{"formula": "an isolated pair of neutral P and Sr atoms", "case": "lowest electronic state found, the interaction energy over the bare nuclei's repulsion", "xc": "scalar-relativistic r2SCAN", "remark": "not checked against measurements", "screening function at r = 1.8 Å": 0.000824, "screening function at r = 2 Å": 0.000156, "screening function at r = 2.2 Å": -0.000209, "screening function at r = 2.4 Å": -0.000395}
{"formula": "surface reaction CH2C(CH2)CH2O* + O* ⟶ CH2C(CH2)CHO* + OH* on the Ru(0001) slab", "xc": "r2SCAN+rVV10//rev-vdW-DF2", "remark": "not checked against measurements", "reaction energy at infinite separation of the adsorbed species [eV]": 0.44}
{"formula": "substitutional Sb impurity at a lattice site 1.8 Å beneath the (100) surface of Ir", "xc": "rev-vdW-DF2", "remark": "the real surface reconstructs, unlike this one; metastable, as the impurity lies over 1 eV lower away from the site", "height h of Sb above the top atoms of the bare surface [Å]": -1.76, "Sb displacement from the ideal lattice site [Å]": 0.06, "Sb–Ir NN distance [Å]": 2.69, "Bader charge on Sb [e]": 1.06, "maximum atomic displacement d_max in the host [Å]": 0.08}
{"formula": "low-density non-crystalline SiO2", "case": "one HF molecule, at the bottleneck of one simulation cell, within a ring of 11 Si and 11 O, centered 2.4 Å from the nearest atom of the unperturbed glass, shortest contact H···O 1.67 Å", "xc": "transition-state theory on r2SCAN+rVV10", "remark": "not checked against measurements; the glass is a bond-switching model; one of the path's saddles is unconfirmed, so the barrier may be too low; uncertain by an order of magnitude or more; a real film may be far more permeable", "log10 P at 200 °C for that cell (dilute-gas permeability P in mol/(m·s·Pa))": -13.5, "log10 P at 400 °C for that cell (dilute-gas permeability P in mol/(m·s·Pa))": -13.8, "log10 P at 900 °C for that cell (dilute-gas permeability P in mol/(m·s·Pa))": -13.9}
{"formula": "SiMe4 adsorbed on amorphous Si3N4 with 4.3 NH2 and 4.3 NH per nm²", "case": "coverage 0.86 × 10¹⁴ cm⁻², molecular state", "xc": "HSE06-D3//r2SCAN+rVV10", "remark": "not checked against measurements; one small patch, and a learned potential made the glass; the surface is metastable, as it has a lower form", "adsorbate binding energy E_b (more negative = stronger binding) [eV]": -0.57}
{"formula": "antiferrodistortive SrTiO3", "case": "V_Sr center, charge -1, spin 1/2, about C1 symmetry, nucleus: O with 2 Ti at 1.86 to 1.98 Å and 3 Sr at 2.68 to 2.83 Å, 2.79 Å from the atom with the most spin, mean of 2 alike", "xc": "DD-PBE0 on HSE06 geometries", "remark": "this charge is never the stable one; some of the distortion may be the host's own", "isotropic hyperfine parameter a for ¹⁷O [MHz]": -3.15, "anisotropic part b of the ¹⁷O hyperfine interaction (A∥ = a_iso + 2b) [MHz]": -4.59, "¹⁷O quadrupolar coupling constant C_Q [MHz]": -0.86, "atomic spin population (Voronoi partitioning) [electrons]": 0.025}
{"formula": "amorphous InGaZnO4 of low density (5.24 g/cm³)", "case": "In atom (bonded to 5 O at 2.05 to 2.19 Å), defect-free, quenched sample 4", "xc": "r2SCAN with semicore states", "remark": "such values missed their lab check, which had only other elements; a learned potential made the glass", "C_Q (e²qQ/h) of ¹¹⁵In [MHz]": 183}
{"formula": "gas-phase dissociation CH2tBu → CH3C(CH)(CH3)2 + H", "case": "parent molecule: neopentyl radical", "xc": "CCSD(T)//ωB97X-D3(BJ)", "remark": "not checked against measurements; a ground state's spin is unsure", "bond dissociation energy (BDE) at 0 K [eV]": 4.60}
{"formula": "monoclinic HfO2", "case": "(Sn_Hf–V_O) defect complex, q = +2, 3-fold coordinated O site, host O–Hf bond lengths 2.04–2.14 Å", "xc": "r2SCAN", "Bader partial charge q on one oxygen atom lying 1.8 Å from the defect center [e]": -1.34, "Bader partial charge q on one oxygen atom lying 2.0 Å from the defect center [e]": -1.29, "Bader partial charge q on one oxygen atom lying 2.1 Å from the defect center [e]": -1.29, "Bader partial charge q on one oxygen atom lying 2.5 Å from the defect center [e]": -1.34, "Bader partial charge q on one oxygen atom lying 2.7 Å from the defect center [e]": -1.33, "Bader partial charge q on one hafnium atom lying 2.9 Å from the defect center [e]": 2.62}
{"formula": "fourth transition state in the aqueous cleavage of the Si-O bond of SiF3-OH by OH⁻", "case": "3 further explicit waters, etchant at 1 mol/L, associative path; at this point: Si-O breaks", "xc": "ωB97M-V/SMD//B3LYP-D4", "Wiberg bond order between the central Si and the leaving O": 0.15, "partial charge on the central Si from IAO population analysis [e]": 1.97, "charge of the departing O atom in the intrinsic atomic orbital basis [e]": -0.77}
{"formula": "amorphous Ga2O3", "case": "Ga atom (bonded to 5 O; 2.83 Å from the defect) at interstitial H (charge -1; as H on metal; nearest metals Ga at 1.6 Å, Ga at 2.5 Å, Ga at 2.6 Å, Ga at 2.8 Å and Ga at 3.7 Å)", "xc": "LAK on r2SCAN geometries", "remark": "such values missed their lab check; a learned potential made the glass; usually not the lowest form at this charge; includes a lasting rearrangement of the glass; the sign means little, as η is near 1", "C_Q(⁷¹Ga) [MHz]": 19.8}
{"formula": "SbCl2 + O channel of gas-phase SbOCl2 dissociation", "xc": "CCSD(T)//ωB97X-D3(BJ)", "remark": "not checked against measurements", "bond dissociation energy (BDE) at 0 K [eV]": 2.95}
{"formula": "elementary step NH3* + I* → NH2* + HI* on Ni/Si-terminated NiSi(111)", "xc": "harmonic transition-state theory on rev-vdW-DF2", "remark": "this method missed its lab check on barriers", "common logarithm of the rate constant of the forward reaction in s⁻¹ per site, at 200 °C and unit coverages": -0.1, "common logarithm of the rate constant of the forward reaction in s⁻¹ per site, at 300 °C and unit coverages": 2.4, "common logarithm of the rate constant of the forward reaction in s⁻¹ per site, at 400 °C and unit coverages": 4.2, "common logarithm of the rate constant of the back reaction in s⁻¹ per site, at 300 °C and unit coverages": 12.1}
{"formula": "dissociative electron capture by Al(NH2) to form Al + NH2⁻ in the gas phase", "xc": "B2GP-PLYP-D3(BJ)//ωB97X-D3(BJ)", "remark": "not checked against measurements", "thermodynamic energy threshold E_thr at 0 K [eV]": 3.68}
{"formula": "amorphous In2O3", "case": "O atom (bonded to 4 In at 2.10 to 2.21 Å) (the lower in coupling of 2 such), defect-free, quenched sample 4", "xc": "LAK on r2SCAN geometries", "remark": "such values missed their lab check; a learned potential made the glass", "¹⁷O quadrupole coupling C_Q (eQV_zz/h) [MHz]": -1.88}
{"formula": "bare TiSi2 (001) substrate (C54 phase)", "case": "surface Ti atom (bonded to 6 Si, and to O of the adsorbate; 0.2 Å below the adsorbate-free surface's top heavy atom) beside reacted O2 (split into 2 × O (on Si and Ti)), surface coverage 0.64 nm⁻²", "xc": "r2SCAN ΔSCF on r2SCAN+rVV10 geometries", "remark": "its lab check passed, but had no case like this; the thin slab distorts; the surface is metastable, as it has a lower form; its calibration, in a metal, may not carry over; other products may be lower", "titanium 2p3/2 electron binding energy below the Fermi level after calibration against a single experimental peak [eV]": 453.55}